{"compound": "cubic CuAl intermetallic", "space_group": "Pm-3m, #221", "method": "PBE+D3(BJ)+SOC", "density of states within about 0.2 eV of the Fermi level [states/eV per atom]": 0.329, "mean Fermi velocity [10⁵ m/s]": 8.897}
{"compound": "tetragonal CoNi4Al5 intermetallic", "space_group": "P4/mmm, #123", "method": "PBE", "density of states within about 0.2 eV of the Fermi level [states/eV per atom]": 0.479}
{"compound": "Li2AgIn", "space_group": "F-43m", "method": "WC", "density of states within about 0.2 eV of the Fermi level [states/eV per atom]": 0.319, "mean Fermi velocity [10⁵ m/s]": 10.38}
{"compound": "trigonal WTiS3Se", "space_group": "P3m1, #156", "system": "+0.75% biaxial strain in the (0001) plane", "method": "LDA", "remark": "doubtful", "density of states within about 0.2 eV of the Fermi level [states/eV per atom]": 0.285}
{"compound": "hexagonal Co3Ti3GeSi2", "space_group": "P-62m, #189", "method": "PBE", "density of states within about 0.2 eV of the Fermi level [states/eV per atom]": 0.769}
{"compound": "orthorhombic CrTaCN", "space_group": "Pmm2, #25", "method": "PBE", "density of states within about 0.2 eV of the Fermi level [states/eV per atom]": 0.200, "mean Fermi velocity [10⁵ m/s]": 3.111}
{"compound": "tetragonal TaTiRu2 intermetallic", "space_group": "P4/mmm, #123", "system": "+3% shear strain between [110] and [001]", "method": "PBEsol", "remark": "doubtful", "density of states within about 0.2 eV of the Fermi level [states/eV per atom]": 0.854}
{"compound": "hexagonal scandium titanium telluride Sc6TiTe2", "space_group": "P-62m, #189", "system": "on the lattice of Sc6NiTe2", "method": "LDA", "density of states within about 0.2 eV of the Fermi level [states/eV per atom]": 1.275, "largest spin moment on one atom [μB]": 0.055}
{"compound": "monoclinic tantalum niobium carbide TaNbC", "space_group": "P2/m, #10", "method": "LDA", "density of states within about 0.2 eV of the Fermi level [states/eV per atom]": 0.344}
{"compound": "rutile vanadium dioxide", "space_group": "P42/mnm, #136", "system": "at 3 GPa", "method": "PBEsol", "density of states within about 0.2 eV of the Fermi level [states/eV per atom]": 0.508, "spin polarisation near the Fermi level [%]": 89.13, "largest spin moment on one atom [μB]": 0.911}
{"compound": "orthorhombic W5Mo2 intermetallic", "space_group": "Fmmm, #69", "system": "+2.25% biaxial strain in the (100) plane", "method": "PBE", "density of states within about 0.2 eV of the Fermi level [states/eV per atom]": 0.520, "energy relative to the unstrained cell [meV/atom]": 28.33, "mean in-plane stress, positive in tension [GPa]": 12.02}
{"compound": "tetragonal NiCuAl intermetallic", "space_group": "I4mm, #107", "system": "+2% biaxial strain in the (100) plane", "method": "LDA (VWN)", "density of states within about 0.2 eV of the Fermi level [states/eV per atom]": 0.446, "mean Fermi velocity [10⁵ m/s]": 6.362}
{"compound": "vanadium molybdenum sulfide VMo2S6", "system": "sheet, on the lattice of VSn2S6", "method": "PBE", "density of states within about 0.2 eV of the Fermi level [states/eV per atom]": 0.600, "spin polarisation near the Fermi level [%]": 34.31, "largest spin moment on one atom [μB]": 1.200}
{"compound": "orthorhombic Fe6CoNi intermetallic", "space_group": "Amm2, #38", "method": "PBE", "density of states within about 0.2 eV of the Fermi level [states/eV per atom]": 0.916, "spin polarisation near the Fermi level [%]": -40.55, "largest spin moment on one atom [μB]": 2.584}
{"compound": "cubic VC (vanadium monocarbide)", "space_group": "Fm-3m, #225", "system": "on the lattice of NbC", "method": "PBE", "density of states within about 0.2 eV of the Fermi level [states/eV per atom]": 0.808, "mean Fermi velocity [10⁵ m/s]": 3.533, "largest spin moment on one atom [μB]": 0.000}
{"compound": "Si7C", "space_group": "Amm2", "method": "PBEsol", "density of states within about 0.2 eV of the Fermi level [states/eV per atom]": 0.082}
{"compound": "trigonal hafnium zirconium niobium selenide HfZrNbSe6", "space_group": "P3m1, #156", "system": "on the lattice of HfZrNbS6", "method": "LDA", "density of states within about 0.2 eV of the Fermi level [states/eV per atom]": 0.383}
{"compound": "cubic PdSe (palladium(II) selenide)", "space_group": "Fm-3m, #225", "method": "PBE", "density of states within about 0.2 eV of the Fermi level [states/eV per atom]": 0.560, "mean Fermi velocity [10⁵ m/s]": 9.539}
{"compound": "orthorhombic yttrium scandium iron antimonide Y3Sc3FeSb2", "space_group": "Amm2, #38", "system": "+1% uniaxial strain along [010]", "method": "BLYP", "density of states within about 0.2 eV of the Fermi level [states/eV per atom]": 1.117}
{"compound": "cubic Ti (titanium)", "space_group": "Im-3m, #229", "method": "LDA", "density of states within about 0.2 eV of the Fermi level [states/eV per atom]": 2.014, "mean Fermi velocity [10⁵ m/s]": 3.273}
{"compound": "tantalum molybdenum sulfide Ta4MoS10", "system": "sheet, +0.8% biaxial strain in its plane", "method": "LDA", "density of states within about 0.2 eV of the Fermi level [states/eV per atom]": 0.515}
{"compound": "orthorhombic ordered Ta0.5Nb0.5O2", "space_group": "Cmmm, #65", "method": "LDA", "density of states within about 0.2 eV of the Fermi level [states/eV per atom]": 0.485}
{"compound": "hexagonal tantalum disilicide", "method": "PBEsol", "density of states within about 0.2 eV of the Fermi level [states/eV per atom]": 0.366}
{"compound": "NbSiO4", "space_group": "Cmmm", "method": "PW91", "density of states within about 0.2 eV of the Fermi level [states/eV per atom]": 0.209}